Simulation summary

| compound | space group | functional | volume per atom [Å³/atom] |
|---|---|---|---|
| Cu₂Ag₂TiTe₄ | C2 | GAM | 29.6 |